First-principles data

compound  symmetry  theory  m_h* (harmonic average over directions) [m_0]  Hill shear modulus [GPa]  E_VRH [GPa]  ν_VRH  polycrystalline longitudinal sound velocity [km s⁻¹]
Hf2N2Se  Immm  PBEsol  0.277  62.60  162.4  0.297  4.922